Task: estimate the r²SCAN result for a free-standing 2D crystal of monoclinic BiSb<sub>3</sub>Te<sub>6</sub> (space group No. 8) (1 layer thick).
Answer: ionisation energy 5.14 eV

Task: estimate the PBE+D3(BJ)+SOC result for a sheet of InS (space group P63/mmc) (1 layer).
Answer: ionisation energy 6.41 eV

Task: estimate the HSEsol result for wurtzite indium nitride(10-10) (9.2 Å thick film).
Answer: ionisation energy 5.77 eV

Q: What does PBE0@PBE give for the (11-20) surface of wurtzite AlAs (space group P63mc) (16.2 Å film)?
A: The ionisation energy is 6.08 eV.
Experimentally, AlAs (F-43m) has an ionisation energy of 6 eV.

Task: estimate the HSE06@PBE result for orthorhombic Ga<sub>3</sub>PAs<sub>2</sub>(010) (space group No. 44) (5.9 Å thick film).
Answer: ionisation energy 5.54 eV

Task: estimate the r2SCAN+D3(BJ) result for a free-standing 2D crystal of orthorhombic silicon phosphide (2 layers thick).
Answer: ionisation energy 5.74 eV

Task: estimate the GGA-PBE result for monoclinic Ga<sub>2</sub>GeSiO<sub>7</sub>(010) (space group No. 8) (4.1 Å thick film).
Answer: ionisation energy 6.13 eV

Q: What does GGA-PBE give for orthorhombic ordered PbSe<sub>0.5</sub>Te<sub>0.5</sub>(010) (space group No. 26) (22.6 Å thick film)?
A: The ionisation energy is 3.44 eV.